Computed values

Formula, Case, Method, Remark, Lower limit of log10 of the uptake-rate ratio Ru(0001)/SiOCH at 250 °C, Lower limit of log10 of the uptake-rate ratio Ru(0001)/SiOCH at 350 °C, "Maximum log10 ratio of uptake rates, Ru(0001) over SiOCH, at 250 °C (upper bound)", "Maximum log10 ratio of uptake rates, Ru(0001) over SiOCH, at 350 °C (upper bound)"
"bare Ru(0001) versus methylated amorphous SiO2 (a model of SiOCH), with 2.8 Si-CH3 and 1.4 OH per nm²", "initial uptake of tricarbonyl(trimethylenemethane)ruthenium after the inhibitor thiophene (100 Pa; a layer with a one-molecule gap in each cell wherever it stays), precursor at 10 Pa", transition-state theory on optB88-vdW//r2SCAN+rVV10 (no better than guessing on published processes), "r2SCAN+rVV10 missed its lab check on sticking probabilities; first steps on ideal surfaces, not a film's selectivity; one patch of a glass that a learned potential made; the limits are for a further step that takes 1 s or no time; the slab may have a lower form; this approach missed its lab check on selectivity; uptake on Ru(0001) is rough; uptake on SiOCH may be too low", 5.9, 4.9, 7.5, 8.4